Simulation summary

Formula  Symmetry  Theory  Magnetic moment per atom [Bohr magnetons per atom]
BiB3O6  R3  r²SCAN  0.00